Relaxed structures from a DFT study of Co on Ta's site in Ta2O5 (C2/c)

They can include metastable forms and reference structures, such as a clean host or a free molecule. Learned potentials proposed many of the starting structures, and made any amorphous part.

A periodic cell (CoO50Ta19, charge +6), relaxed in DD-RSH-CAM with forces of up to 0.18 eV/Å left:
70
Lattice="6.4114 -7.3006 0.0282 -7.7548 -2.4335 5.341 -5.068 -7.3006 -5.3974" pbc="T T T"
Ta -0.889 -13.579 -4.029
Ta -3.557 -10.887 -4.023
O -5.403 -6.858 -3.844
O -1.728 -10.07 -3.37
O -1.807 -14.985 -3.258
Co -4.081 -6.111 -3.155
O -4.244 -9.509 -2.853
O 1.972 -11.878 -2.777
O -0.779 -12.396 -2.646
O -7.213 -10.032 -2.593
O -0.874 -7.576 -2.598
O -3.253 -11.821 -2.141
O 3.179 -9.443 -1.996
O -3.462 -6.961 -1.876
O -6.07 -12.71 -1.479
Ta -1.327 -10.873 -1.496
Ta -4.212 -13.185 -1.373
Ta -7.915 -8.601 -1.426
Ta -1.315 -6.094 -1.405
O 0.399 -10.235 -1.31
O -6.147 -7.998 -1.254
Ta 2.231 -6.076 -1.252
O 0.424 -5.434 -1.327
Ta -4.384 -8.746 -1.199
Ta 2.185 -10.901 -1.042
O -2.617 -14.331 -0.693
O -8.829 -11.912 -0.741
O -2.46 -9.44 -0.711
O -2.398 -4.515 -0.724
O 4.105 -6.882 -0.633
O -4.936 -5.186 -0.184
O -4.965 -10.197 -0.147
O 1.57 -2.464 -0.057
O -6.044 -14.702 0.045
O -7.196 -14.526 -0.018
O -1.492 -11.92 0.04
O 1.591 -7.483 -0.036
O -8.191 -9.579 0.114
O -1.454 -7.061 0.108
O -1.401 -2.06 0.12
O -4.032 -12.65 0.599
O -3.981 -7.754 0.63
O 2.693 -5.113 0.625
O -3.935 -2.752 0.648
Ta -8.539 -6.014 1.081
O -10.441 -8.479 1.186
Ta -2.123 -8.544 1.198
O -6.84 -6.892 1.18
O -0.24 -4.302 1.245
Ta -1.961 -3.528 1.16
Ta -8.356 -11.079 1.264
O -0.356 -9.24 1.267
Ta -5.093 -6.284 1.273
O -6.675 -11.751 1.403
Ta -4.9 -11.015 1.528
Ta 1.345 -8.504 1.463
O -3.068 -5.147 1.845
O -9.6 -7.721 1.947
O -3.11 -10.12 1.987
O -5.669 -4.728 2.365
O -5.582 -9.513 2.554
O 0.748 -7.113 2.65
O -8.557 -5.181 2.718
O -2.145 -7.57 2.761
O -4.58 -6.94 3.239
O -4.651 -2.176 3.282
Ta -2.78 -5.874 3.494
Ta -2.676 -10.932 3.849
Ta -5.588 -3.767 3.845
O -0.922 -10.298 3.92

A periodic cell (CoO50Ta19, charge +6, net moment 6 μB), relaxed in DD-RSH-CAM with forces of up to 0.27 eV/Å left:
70
Lattice="6.4114 -7.3006 0.0282 -7.7548 -2.4335 5.341 -5.068 -7.3006 -5.3974" pbc="T T T"
Ta -0.994 -13.606 -4.096
O -5.645 -6.905 -4.103
Ta -3.54 -10.851 -4.039
O -1.71 -10.065 -3.394
O -1.847 -15.011 -3.237
Co -4.272 -6.43 -3.134
O -4.212 -9.449 -2.862
O 1.943 -11.895 -2.784
O -0.765 -12.41 -2.681
O -7.179 -10.024 -2.581
O -0.875 -7.576 -2.649
O -3.235 -11.797 -2.147
O 3.194 -9.479 -2.001
O -3.311 -7.057 -1.791
Ta -1.276 -10.896 -1.548
Ta -4.163 -13.161 -1.352
O -6.05 -12.747 -1.449
Ta -7.847 -8.568 -1.426
Ta -1.418 -6.19 -1.361
O 0.346 -5.477 -1.384
O 0.445 -10.254 -1.334
O -6.058 -7.984 -1.276
Ta 2.145 -6.05 -1.286
Ta -4.281 -8.77 -1.162
Ta 2.233 -10.865 -0.98
O -8.825 -11.89 -0.76
O -2.542 -14.284 -0.709
O -2.404 -9.469 -0.684
O 4.019 -6.911 -0.682
O -2.402 -4.541 -0.707
O -4.917 -5.215 -0.233
O -4.919 -10.234 -0.146
O 1.574 -2.421 -0.065
O -1.421 -11.89 0.029
O 1.569 -7.456 -0.002
O -6.295 -14.589 0.106
O -7.448 -14.33 0.113
O -8.147 -9.549 0.107
O -1.409 -2.105 0.109
O -1.392 -7.087 0.188
O -3.992 -12.664 0.616
O 2.607 -5.07 0.565
O -3.944 -7.775 0.677
O -3.933 -2.745 0.684
O -10.423 -8.277 1.119
Ta -8.463 -5.951 1.079
Ta -8.33 -11.076 1.22
O -6.805 -6.9 1.185
Ta -1.928 -3.546 1.19
O -0.335 -9.279 1.32
Ta -2.096 -8.582 1.252
Ta -5.058 -6.281 1.254
O -0.216 -4.298 1.276
O -6.662 -11.768 1.378
Ta -4.899 -11.019 1.538
Ta 1.342 -8.475 1.503
O -9.623 -7.673 1.904
O -3.047 -5.165 1.851
O -3.11 -10.131 2.005
O -5.64 -4.711 2.319
O -5.611 -9.537 2.541
O 0.737 -7.108 2.692
O -8.53 -5.143 2.715
O -2.14 -7.596 2.809
O -4.597 -6.935 3.236
O -4.63 -2.168 3.316
Ta -2.771 -5.895 3.505
Ta -5.58 -3.754 3.808
Ta -2.676 -10.901 3.882
O -0.919 -10.288 3.915

A periodic cell (CoO50Ta19, charge +5, net moment 3 μB), relaxed in DD-RSH-CAM with forces of up to 0.29 eV/Å left:
70
Lattice="6.4114 -7.3006 0.0282 -7.7548 -2.4335 5.341 -5.068 -7.3006 -5.3974" pbc="T T T"
Ta -1.2 -13.253 -4.182
Ta -3.647 -10.691 -3.95
Co -2.976 -6.329 -3.811
O 1.326 -13.347 -3.739
O 1.704 -12.254 -3.481
O -1.782 -10.072 -3.405
O -1.798 -14.934 -3.25
O -4.313 -9.279 -2.922
O -0.863 -7.552 -2.67
O -0.863 -12.423 -2.593
O -7.119 -10.166 -2.583
O -3.336 -11.671 -2.077
O 3.157 -9.507 -2.012
O -3.282 -6.947 -1.909
Ta -7.729 -8.757 -1.632
Ta -1.403 -10.912 -1.438
O 0.395 -10.31 -1.376
O -6.075 -7.89 -1.36
Ta -1.46 -6.164 -1.415
Ta -4.403 -12.996 -1.312
O -6.193 -12.684 -1.344
Ta 2.016 -6.1 -1.317
O 0.301 -5.42 -1.347
Ta -4.27 -8.48 -1.215
Ta 2.161 -10.741 -0.889
O -8.899 -11.882 -0.756
O -2.442 -9.411 -0.695
O -2.797 -14.448 -0.632
O 3.942 -6.979 -0.582
O -2.481 -4.532 -0.634
O -3.973 -14.911 -0.323
O -4.919 -5.17 -0.264
O -4.908 -10.07 -0.167
O 1.444 -2.653 -0.203
O -1.559 -11.995 0.022
O -8.004 -9.517 0.047
O 1.49 -7.508 -0.035
O -7.929 -14.415 0.087
O -1.445 -7.056 0.174
O -1.497 -2.222 0.169
O -10.308 -10.215 0.503
O -4.009 -12.583 0.618
O -3.962 -7.687 0.661
O 2.319 -5.144 0.693
O -4.026 -2.712 0.724
Ta -8.389 -11.052 1.165
Ta -1.975 -3.845 1.19
O -6.673 -11.72 1.323
Ta -2.127 -8.552 1.268
O -6.757 -6.753 1.276
Ta -4.97 -6.108 1.313
Ta -4.911 -10.944 1.44
O -0.351 -9.215 1.382
Ta -8.476 -5.998 1.385
O -0.245 -4.393 1.396
Ta 1.31 -8.361 1.583
O -3.14 -5.253 1.962
O -3.147 -10.105 2.057
O -9.463 -7.47 2.128
O -5.647 -4.613 2.383
O -5.7 -9.537 2.522
O 0.724 -6.934 2.675
O -2.149 -7.603 2.818
O -8.405 -5.035 2.872
O -4.681 -7 3.318
O -4.636 -2.122 3.294
Ta -2.913 -6.163 3.898
Ta -5.656 -3.694 3.93
Ta -2.767 -10.903 4.025
O -1.005 -10.234 4.124

A periodic cell (CoO50Ta19, charge +5, net moment 1 μB), relaxed in DD-RSH-CAM with forces of up to 0.37 eV/Å left:
70
Lattice="6.4114 -7.3006 0.0282 -7.7548 -2.4335 5.341 -5.068 -7.3006 -5.3974" pbc="T T T"
Ta -1.166 -13.264 -4.173
Ta -3.641 -10.69 -3.972
O 1.796 -12.887 -3.758
Co -2.704 -6.623 -3.686
O -1.782 -10.098 -3.399
O -1.805 -14.935 -3.287
O 1.809 -11.786 -3.348
O -4.302 -9.297 -2.904
O -1.048 -7.438 -2.809
O -0.804 -12.435 -2.592
O -7.102 -10.158 -2.572
O -3.327 -11.698 -2.09
O 3.125 -9.509 -2.01
O -3.302 -6.918 -1.902
Ta -7.744 -8.74 -1.636
Ta -1.423 -10.923 -1.45
O -6.196 -12.692 -1.354
O -6.084 -7.853 -1.392
O 0.298 -5.435 -1.36
Ta -4.406 -13.016 -1.331
O 0.366 -10.286 -1.34
Ta -1.464 -6.097 -1.322
Ta 2.029 -6.13 -1.299
Ta -4.31 -8.476 -1.204
Ta 2.12 -10.755 -0.887
O -2.735 -14.417 -0.654
O -8.875 -11.922 -0.728
O -2.447 -9.419 -0.694
O 3.906 -7.003 -0.601
O -2.473 -4.542 -0.621
O -3.916 -14.913 -0.357
O 1.402 -2.769 -0.268
O -4.933 -10.055 -0.171
O -4.928 -5.166 -0.234
O -1.579 -12 0.024
O -7.905 -9.511 0.025
O 1.453 -7.525 -0.04
O -7.866 -14.485 0.075
O -1.432 -7.083 0.178
O -1.518 -2.237 0.172
O -10.369 -10.3 0.472
O -4.04 -12.577 0.598
O -3.967 -7.68 0.659
O 2.349 -5.16 0.705
O -4.037 -2.727 0.725
Ta -8.442 -11.063 1.061
Ta -1.983 -3.841 1.233
O -6.721 -11.694 1.332
Ta -2.151 -8.599 1.259
O -6.785 -6.753 1.287
Ta -4.95 -10.954 1.426
O -0.367 -9.235 1.385
Ta -4.999 -6.096 1.36
Ta -8.515 -6.016 1.355
O -0.25 -4.399 1.405
Ta 1.302 -8.391 1.584
O -3.177 -10.124 2.04
O -3.127 -5.266 1.976
O -9.6 -7.475 2.087
O -5.618 -4.625 2.446
O -5.711 -9.543 2.527
O 0.71 -6.961 2.671
O -2.144 -7.626 2.803
O -8.467 -5.072 2.851
O -4.672 -7.024 3.323
O -4.63 -2.129 3.295
Ta -2.897 -6.21 3.892
Ta -2.822 -10.94 4.019
Ta -5.713 -3.673 4.01
O -1.058 -10.257 4.096

A periodic cell (CoO50Ta19, charge +4), relaxed in DD-RSH-CAM with forces of up to 0.50 eV/Å left:
70
Lattice="6.4114 -7.3006 0.0282 -7.7548 -2.4335 5.341 -5.068 -7.3006 -5.3974" pbc="T T T"
Ta -1.173 -13.277 -4.154
O 1.221 -13.321 -3.933
Ta -3.647 -10.731 -3.914
O -1.789 -10.087 -3.365
O -1.806 -14.918 -3.288
O 1.836 -12.525 -3.306
O -4.327 -9.347 -2.865
O -0.845 -12.418 -2.589
O -7.131 -10.113 -2.614
O -0.771 -7.581 -2.594
O -3.256 -6.913 -2.173
O -3.328 -11.756 -2.037
O 3.107 -9.481 -2.025
Ta -7.775 -8.733 -1.593
Ta -1.46 -6.16 -1.454
Ta -1.424 -10.897 -1.449
O 0.378 -10.309 -1.368
O -6.08 -7.816 -1.45
O 0.293 -5.406 -1.367
Ta -4.353 -13.141 -1.261
O -6.143 -12.752 -1.3
Ta 2.021 -6.097 -1.305
Ta -4.314 -8.425 -1.229
Ta 2.152 -10.734 -0.9
O -8.875 -11.906 -0.711
O -2.448 -9.396 -0.707
O -2.509 -4.529 -0.657
O 3.93 -6.99 -0.599
O -2.804 -14.5 -0.5
O -4.132 -14.986 -0.233
O -4.92 -9.977 -0.171
O -4.95 -5.132 -0.206
O 1.434 -2.683 -0.158
O -1.545 -12.009 0.017
O -7.787 -9.525 0.049
O 1.465 -7.51 -0.045
O -7.86 -14.465 0.082
O -1.496 -7.048 0.129
O -1.509 -2.224 0.13
O -10.197 -10.145 0.562
O -3.97 -7.613 0.612
O -4.003 -12.533 0.654
O 2.349 -5.148 0.699
O -4.023 -2.709 0.717
Ta -8.447 -10.987 1.181
Ta -2.153 -8.548 1.246
Ta -1.985 -3.814 1.191
O -6.692 -11.694 1.294
Co -10.724 -8.64 1.348
O -6.752 -6.732 1.297
Ta -8.502 -6.029 1.297
Ta -4.958 -10.935 1.401
O -0.372 -9.195 1.364
Ta -4.986 -6.043 1.39
O -0.266 -4.398 1.389
Ta 1.314 -8.384 1.571
O -3.155 -10.079 2.04
O -3.116 -5.233 1.995
O -9.493 -7.574 2.06
O -5.682 -9.515 2.527
O -5.601 -4.589 2.526
O 0.734 -6.957 2.64
O -2.152 -7.583 2.788
O -8.507 -5.068 2.81
O -4.66 -6.999 3.336
O -4.598 -2.11 3.294
Ta -2.873 -6.154 3.911
Ta -2.781 -10.91 3.982
O -1.013 -10.253 4.139
Ta -5.634 -3.637 4.1

A periodic cell (CoO50Ta19, charge +4, net moment 2 μB), relaxed in DD-RSH-CAM with forces of up to 0.25 eV/Å left:
70
Lattice="6.4114 -7.3006 0.0282 -7.7548 -2.4335 5.341 -5.068 -7.3006 -5.3974" pbc="T T T"
Ta -1.189 -13.288 -4.178
Ta -3.655 -10.739 -3.931
O 1.641 -12.871 -3.596
O 1.741 -11.722 -3.376
O -1.79 -10.111 -3.394
O -1.81 -14.945 -3.293
O -4.331 -9.345 -2.889
O -0.856 -7.541 -2.677
O -0.814 -12.445 -2.606
O -7.154 -10.128 -2.588
O -3.311 -11.761 -2.05
O -3.269 -6.937 -2.055
O 3.118 -9.491 -2.01
Ta -7.79 -8.719 -1.597
Ta -1.427 -10.924 -1.463
O 0.379 -10.312 -1.363
O -6.093 -7.846 -1.421
Ta -1.483 -6.154 -1.417
O 0.284 -5.437 -1.356
Ta -4.361 -13.151 -1.287
O -6.154 -12.781 -1.292
Ta 2.009 -6.129 -1.311
Ta -4.309 -8.432 -1.247
Ta 2.148 -10.746 -0.896
O -8.878 -11.922 -0.728
O -2.445 -9.421 -0.71
O 3.923 -7.007 -0.6
O -2.499 -4.544 -0.633
O -2.741 -14.45 -0.535
O -4.069 -14.931 -0.277
O -4.926 -9.999 -0.179
O -4.939 -5.157 -0.226
O 1.423 -2.765 -0.21
O 1.467 -7.558 -0.064
O -1.519 -11.995 0.022
O -7.883 -14.493 0.082
O -7.905 -9.519 0.051
O -1.471 -7.074 0.147
O -1.509 -2.239 0.151
O -10.33 -10.283 0.543
O -3.987 -12.52 0.637
O -3.968 -7.651 0.623
O 2.325 -5.186 0.707
O -4.021 -2.736 0.731
Ta -8.439 -11.04 1.151
Ta -2.145 -8.572 1.239
Ta -1.999 -3.831 1.223
O -6.697 -11.683 1.295
Co -10.597 -8.767 1.347
O -6.758 -6.757 1.29
Ta -8.492 -6.02 1.303
Ta -4.93 -10.934 1.388
O -0.37 -9.229 1.369
Ta -4.982 -6.085 1.365
O -0.275 -4.407 1.417
Ta 1.312 -8.404 1.569
O -3.171 -10.094 2.037
O -3.125 -5.262 1.987
O -9.527 -7.5 2.109
O -5.699 -9.53 2.518
O -5.615 -4.625 2.477
O 0.731 -6.949 2.602
O -2.152 -7.612 2.79
O -8.489 -5.055 2.808
O -4.669 -7.029 3.332
O -4.633 -2.133 3.297
Ta -2.887 -6.199 3.914
Ta -2.797 -10.937 4.003
O -1.026 -10.278 4.131
Ta -5.665 -3.69 4.05

A periodic cell (CoO50Ta19, charge +3, net moment 5 μB), relaxed in DD-RSH-CAM with forces of up to 0.30 eV/Å left:
70
Lattice="6.4114 -7.3006 0.0282 -7.7548 -2.4335 5.341 -5.068 -7.3006 -5.3974" pbc="T T T"
O 1.139 -13.865 -4.257
Ta -1.011 -13.26 -4.173
Ta -3.628 -10.791 -3.971
Co -3.379 -6.17 -3.552
O -1.764 -10.043 -3.375
O -1.775 -14.889 -3.33
O -4.264 -9.37 -2.861
O 2.154 -11.835 -2.833
O -0.754 -12.39 -2.6
O -7.212 -9.978 -2.585
O -0.777 -7.556 -2.579
O -3.265 -11.744 -2.093
O 3.152 -9.45 -2.022
O -3.262 -6.973 -1.925
Ta -7.861 -8.523 -1.5
Ta -1.37 -10.89 -1.425
Ta -1.36 -6.078 -1.39
Ta -4.15 -13.173 -1.33
O -6.014 -12.847 -1.28
O 0.398 -10.26 -1.292
O -6.083 -7.868 -1.338
Ta 2.155 -6.097 -1.331
O 0.385 -5.397 -1.324
Ta -4.308 -8.533 -1.206
Ta 2.177 -10.846 -1.044
O -8.854 -11.815 -0.75
O -2.632 -14.326 -0.665
O -2.428 -9.409 -0.69
O 3.959 -6.958 -0.678
O -2.417 -4.521 -0.638
O -4.904 -10.075 -0.175
O -4.904 -5.165 -0.208
O 1.5 -7.52 -0.095
O 1.494 -2.592 -0.136
O -1.531 -11.962 0.032
O -7.97 -14.301 0.067
O -8.017 -9.465 0.087
O -1.433 -7.051 0.147
O -1.455 -2.164 0.111
O -5.881 -15.618 0.268
O -4.014 -12.625 0.638
O -10.331 -10.038 0.619
O -3.948 -7.674 0.648
O 2.414 -5.163 0.707
O -3.947 -2.737 0.675
Ta -8.424 -10.993 1.233
Ta -2.097 -8.536 1.248
Ta -8.518 -6.135 1.229
O -6.692 -11.656 1.317
O -0.32 -9.201 1.334
O -6.729 -6.764 1.266
Ta -2.054 -3.67 1.255
Ta -4.906 -10.995 1.421
Ta -4.949 -6.121 1.366
O -0.292 -4.292 1.393
Ta 1.4 -8.437 1.472
O -3.135 -10.091 1.987
O -9.495 -7.621 2.047
O -3.102 -5.191 1.991
O -5.615 -4.611 2.432
O -5.637 -9.511 2.495
O 0.779 -7.033 2.636
O -8.536 -5.109 2.725
O -2.147 -7.574 2.793
O -4.629 -6.971 3.299
O -4.634 -2.088 3.311
Ta -2.742 -10.942 3.921
Ta -2.765 -6.069 3.896
O -0.971 -10.311 3.979
Ta -5.582 -3.664 3.957

A periodic cell (CoO50Ta19, charge +2, net moment 4 μB), relaxed in DD-RSH-CAM with forces of up to 0.19 eV/Å left:
70
Lattice="6.4114 -7.3006 0.0282 -7.7548 -2.4335 5.341 -5.068 -7.3006 -5.3974" pbc="T T T"
O 1.102 -13.897 -4.241
Ta -1.022 -13.261 -4.163
Ta -3.677 -10.813 -3.965
Co -3.41 -6.095 -3.514
O -1.761 -10.038 -3.365
O -1.766 -14.901 -3.336
O 2.156 -11.868 -2.79
O -4.268 -9.378 -2.848
O -0.798 -12.4 -2.586
O -7.209 -9.986 -2.578
O -0.76 -7.562 -2.572
O -3.291 -11.748 -2.106
O 3.17 -9.387 -2.013
O -3.25 -6.982 -1.924
Ta -7.859 -8.53 -1.494
Ta -4.144 -13.207 -1.36
Ta -1.359 -10.871 -1.43
Ta -1.345 -6.077 -1.4
O -6.009 -12.872 -1.273
Ta 2.186 -10.96 -1.261
O 0.386 -10.257 -1.302
O -6.084 -7.865 -1.337
Ta 2.16 -6.101 -1.336
O 0.394 -5.388 -1.323
Ta -4.302 -8.525 -1.201
O -2.622 -14.33 -0.661
O -8.837 -11.818 -0.738
O -2.432 -9.396 -0.685
O 3.955 -6.944 -0.679
O -2.412 -4.526 -0.667
O -4.905 -10.064 -0.17
O -4.896 -5.136 -0.151
O 1.501 -7.524 -0.106
O 1.499 -2.575 -0.111
O -1.531 -11.955 0.028
O -7.976 -14.295 0.084
O -8 -9.468 0.092
O -1.428 -7.043 0.146
O -1.443 -2.144 0.112
O -5.921 -15.64 0.297
O -4.001 -12.612 0.63
O -10.314 -10.037 0.624
O -3.943 -7.667 0.654
O 2.4 -5.162 0.711
O -3.921 -2.736 0.689
Ta -8.429 -11 1.239
Ta -2.086 -8.528 1.248
Ta -8.516 -6.123 1.225
Ta -2.143 -3.638 1.233
O -6.684 -11.653 1.318
O -0.313 -9.2 1.328
O -6.731 -6.757 1.269
Ta -4.89 -11.003 1.416
Ta 1.443 -8.509 1.42
Ta -4.949 -6.109 1.377
O -0.334 -4.262 1.354
O -3.127 -10.079 1.973
O -9.458 -7.633 2.037
O -3.102 -5.194 2.005
O -5.632 -9.494 2.483
O -5.617 -4.62 2.473
O 0.813 -7.056 2.623
O -8.538 -5.103 2.727
O -2.142 -7.574 2.797
O -4.619 -6.971 3.317
O -4.63 -2.091 3.324
Ta -2.765 -10.939 3.924
Ta -2.766 -6.068 3.908
O -0.976 -10.3 3.969
Ta -5.599 -3.649 3.982

A periodic cell (CoO50Ta19, charge +1, net moment 3 μB), relaxed in DD-RSH-CAM with forces of up to 0.18 eV/Å left:
70
Lattice="6.4114 -7.3006 0.0282 -7.7548 -2.4335 5.341 -5.068 -7.3006 -5.3974" pbc="T T T"
Ta -0.624 -13.437 -4.139
Ta -3.578 -10.954 -3.985
O -5.314 -6.67 -3.99
Co -3.56 -6.026 -3.77
O -1.781 -10.066 -3.376
O -1.769 -14.93 -3.327
O 2.085 -11.726 -2.837
O -4.275 -9.482 -2.828
O -0.782 -12.394 -2.603
O -7.218 -10.015 -2.6
O -0.812 -7.564 -2.611
O -3.326 -6.928 -2.058
O -3.293 -11.822 -2.04
O 3.138 -9.427 -1.988
Ta -1.428 -10.971 -1.455
Ta -7.855 -8.533 -1.504
Ta -1.474 -6.09 -1.485
O 0.321 -5.438 -1.37
O -6.069 -12.793 -1.32
O 0.34 -10.268 -1.297
Ta -4.279 -8.499 -1.313
O -6.098 -7.885 -1.344
Ta -4.261 -13.297 -1.247
Ta 2.105 -6.06 -1.214
Ta 2.121 -10.822 -1.046
O -2.558 -14.32 -0.666
O -8.859 -11.859 -0.732
O -2.466 -9.411 -0.709
O -2.469 -4.524 -0.662
O 3.985 -6.981 -0.626
O -4.949 -5.141 -0.176
O -4.92 -14.942 -0.068
O -4.942 -9.989 -0.139
O 1.482 -7.549 -0.091
O 1.485 -2.604 -0.085
O -7.882 -14.361 0.056
O -1.503 -11.953 0.078
O -8.014 -9.498 0.073
O -1.497 -7.055 0.066
O -1.468 -2.194 0.114
O -10.339 -10.083 0.588
O -3.962 -7.647 0.634
O 2.431 -5.164 0.646
O -3.962 -12.504 0.654
O -3.968 -2.739 0.686
Ta -8.45 -11.02 1.213
Ta -2.11 -8.535 1.214
Ta -8.555 -6.117 1.217
Ta -2.065 -3.703 1.249
O -6.702 -11.632 1.319
O -0.325 -9.162 1.338
O -6.766 -6.771 1.276
Ta -4.929 -10.91 1.419
Ta -4.978 -6.137 1.368
O -0.303 -4.331 1.355
Ta 1.426 -8.432 1.502
O -3.116 -10.08 1.998
O -9.625 -7.631 1.977
O -3.123 -5.203 1.979
O -5.627 -4.643 2.486
O -5.595 -9.489 2.58
O 0.776 -7.01 2.607
O -2.151 -7.559 2.751
O -8.561 -5.146 2.753
O -4.636 -6.972 3.312
O -4.652 -2.112 3.325
Ta -2.785 -10.958 3.939
Ta -2.816 -6.102 3.902
O -1.005 -10.31 3.979
Ta -5.643 -3.665 4.001

A periodic cell (CoO50Ta19, charge +1, net moment 7 μB), relaxed in DD-RSH-CAM with forces of up to 0.14 eV/Å left:
70
Lattice="6.4114 -7.3006 0.0282 -7.7548 -2.4335 5.341 -5.068 -7.3006 -5.3974" pbc="T T T"
Ta -0.661 -13.425 -4.147
Ta -3.572 -10.944 -3.981
O -5.352 -6.696 -4.014
Co -3.596 -6.065 -3.797
O -1.776 -10.056 -3.379
O -1.772 -14.931 -3.331
O 2.101 -11.797 -2.841
O -4.268 -9.468 -2.832
O -0.789 -12.393 -2.605
O -7.221 -10.005 -2.596
O -0.806 -7.556 -2.613
O -3.283 -11.807 -2.044
O 3.139 -9.444 -1.987
O -3.299 -6.958 -1.988
Ta -7.849 -8.518 -1.5
Ta -1.477 -6.094 -1.468
Ta -1.423 -10.971 -1.448
O 0.322 -5.435 -1.368
Ta -4.26 -13.289 -1.265
O -6.072 -12.771 -1.326
O 0.355 -10.276 -1.304
Ta -4.269 -8.506 -1.298
O -6.091 -7.884 -1.334
Ta 2.101 -6.058 -1.223
Ta 2.129 -10.832 -1.043
O -2.547 -14.309 -0.679
O -8.866 -11.846 -0.733
O -2.46 -9.418 -0.695
O -2.461 -4.525 -0.651
O 3.98 -6.982 -0.632
O -4.966 -14.917 -0.168
O -4.939 -5.153 -0.182
O -4.943 -10 -0.134
O 1.484 -7.553 -0.099
O 1.487 -2.6 -0.085
O -7.892 -14.351 0.056
O -1.498 -11.953 0.079
O -8.021 -9.49 0.075
O -1.479 -7.055 0.088
O -1.467 -2.193 0.116
O -3.965 -12.513 0.65
O -10.365 -10.054 0.6
O 2.431 -5.166 0.645
O -3.962 -7.656 0.654
O -3.966 -2.747 0.68
Ta -8.443 -11.011 1.216
Ta -2.106 -8.535 1.221
Ta -8.558 -6.124 1.225
O -6.702 -11.638 1.328
O -0.324 -9.174 1.343
O -6.764 -6.771 1.281
Ta -2.06 -3.7 1.254
Ta -4.921 -10.917 1.421
Ta -4.975 -6.146 1.371
O -0.299 -4.322 1.361
Ta 1.421 -8.432 1.494
O -3.118 -10.082 2.003
O -9.619 -7.614 1.999
O -3.128 -5.201 1.982
O -5.632 -4.637 2.476
O -5.599 -9.495 2.578
O 0.783 -6.995 2.579
O -8.555 -5.135 2.75
O -2.149 -7.558 2.76
O -4.639 -6.968 3.312
O -4.657 -2.104 3.326
Ta -2.777 -10.954 3.94
Ta -2.811 -6.093 3.9
O -1.001 -10.31 3.984
Ta -5.635 -3.669 3.992

A periodic cell (CoO50Ta19, charge -1, net moment 5 μB), relaxed in DD-RSH-CAM with forces of up to 0.15 eV/Å left:
70
Lattice="6.4114 -7.3006 0.0282 -7.7548 -2.4335 5.341 -5.068 -7.3006 -5.3974" pbc="T T T"
Ta -0.664 -13.44 -4.132
Ta -3.613 -10.954 -3.983
O -5.373 -6.766 -4.029
Co -3.611 -6.134 -3.828
O -1.773 -14.931 -3.362
O -1.797 -10.063 -3.38
O 2.151 -11.901 -2.792
O -4.269 -9.481 -2.81
O -0.801 -12.409 -2.603
O -7.203 -9.989 -2.609
O -0.805 -7.558 -2.59
O -3.302 -11.829 -2.047
O 3.134 -9.396 -2.009
O -3.288 -6.968 -1.99
Ta -1.407 -10.946 -1.46
Ta -7.842 -8.518 -1.492
Ta -1.476 -6.087 -1.473
O -6.079 -7.846 -1.367
Ta -4.242 -13.327 -1.297
O -6.059 -12.782 -1.32
Ta 2.139 -10.976 -1.285
O 0.346 -10.282 -1.332
Ta -4.281 -8.495 -1.28
O 0.326 -5.432 -1.345
Ta 2.105 -6.058 -1.213
O -2.525 -14.304 -0.674
O -8.852 -11.853 -0.725
O -2.452 -9.405 -0.691
O -2.453 -4.526 -0.679
O 3.969 -6.965 -0.639
O -4.96 -14.939 -0.139
O -4.934 -9.979 -0.12
O 1.481 -7.55 -0.094
O -4.936 -5.114 -0.116
O 1.447 -2.689 -0.126
O -7.872 -14.361 0.069
O -1.5 -11.943 0.056
O -7.862 -9.466 0.06
O -1.477 -7.041 0.094
O -1.473 -2.18 0.085
O -10.331 -10.098 0.574
O -3.974 -12.509 0.655
O -3.961 -7.626 0.668
O 2.432 -5.178 0.665
O -3.946 -2.752 0.68
Ta -8.59 -10.928 1.186
Ta -2.13 -8.522 1.227
Ta -8.57 -6.117 1.23
Ta -2.125 -3.66 1.232
O -6.766 -11.587 1.292
O -0.336 -9.167 1.335
O -6.761 -6.726 1.306
O -0.341 -4.299 1.347
Ta -5.003 -10.951 1.422
Ta 1.454 -8.534 1.444
Ta -4.984 -6.07 1.43
O -3.128 -10.056 2.003
O -9.52 -7.623 1.994
O -3.106 -5.196 2.001
O -5.609 -9.484 2.582
O 0.807 -7.048 2.593
O -5.587 -4.613 2.582
O -8.553 -5.105 2.742
O -2.142 -7.551 2.773
O -4.621 -6.973 3.345
O -4.626 -2.094 3.332
Ta -2.803 -10.934 3.912
Ta -2.798 -6.086 3.928
O -1.017 -10.28 4.002
Ta -5.652 -3.598 4.136
